reaction MoCp2* → Mo(Cp)* + (Cp)* on Mo(111)
functional: optB88-vdW//rev-vdW-DF2
remark: this method puts whole depositions too far uphill
ΔE of reaction with adsorbates at infinite separation: -0.76 eV

surface reaction CH3CC_ads → CH2CC_ads + H_ads on single-crystal Ru(0001)
functional: r2SCAN+rVV10//rev-vdW-DF2
remark: not checked against measurements
ΔE of reaction with adsorbates at infinite separation: 0.08 eV

amorphous SiO2 with 4.1×10¹⁴ OH/cm², reaction [C6H4N3]* + HfCp(NMe2)3 → NMe2* + [C6H4N3]Hf(C5H5)(NMe2)2 (HfCp(NMe2)3 = (cyclopentadienyl)tris(dimethylamido)hafnium) at a full inhibitor layer of benzotriazole (bound by benzotriazole + OH* → C6H4N3* + H2O; 2.1 per nm²), less one molecule per cell,, 1.45 nm² supercell
functional: rev-vdW-DF2//r2SCAN+rVV10
remark: not checked against measurements; one patch of a glass that a learned potential made; the reference layer relaxed to a lower form; the slab has a lower form
energy change of reaction from isolated reactants to adsorbed products: -1.27 eV
energy of the separated products relative to the separated reactants: -0.36 eV

clean (0001) surface of cobalt, reaction MoCl5 → MoCl4* + Cl*, 0.84 nm² supercell
functional: rev-vdW-DF2//r2SCAN+rVV10
remark: not checked against measurements; its electronic state is in doubt
energy of the adsorbed products relative to the separated reactants, with surface annealing: -4.76 eV

surface reaction CF3C(O)O_ads → CF3CO_ads + O_ads on single-crystal Rh(211)
functional: RPBE//rev-vdW-DF2
remark: not checked against measurements
ΔE of reaction with adsorbates at infinite separation: 0.68 eV

surface reaction SiCl2I_ads → SiClI_ads + Cl_ads on CoSi(100), Co/Si termination
functional: optB88-vdW//rev-vdW-DF2
remark: not checked against measurements
ΔE of reaction with adsorbates at infinite separation: 0.09 eV

the reaction CH3C(C)CH3* → CH3C(C)CH2* + H* on Si-terminated Mo5Si3(110)
functional: rev-vdW-DF2
remark: not checked against measurements
ΔE of reaction with adsorbates at infinite separation: -0.08 eV

Ti(N(CH3)2)(NH)(ad) → Ti(NH)(ad) + N(CH3)2(ad) on TiN(100) (N/Ti termination)
functional: optB88-vdW//rev-vdW-DF2
remark: this method puts whole depositions too far uphill
ΔE of reaction with adsorbates at infinite separation: 1.56 eV

a-Si3N4 with 4.3 NH2/nm² and 4.3 NH/nm², reaction [C5H7O2]* + RuO4 → [C5H7O2]O2RuO2* at a full inhibitor layer of acetylacetone (enol) (bound by Hacac + NH2* → C5H7O2* + NH3; 3.4 per nm²), less one molecule per cell,, 1.16 nm² supercell
functional: r2SCAN+rVV10
remark: not checked against measurements; its edge-sharing tetrahedra may be unusually reactive; one patch of a glass that a learned potential made; the slab has a lower form
energy change of reaction from isolated reactants to adsorbed products: -1.77 eV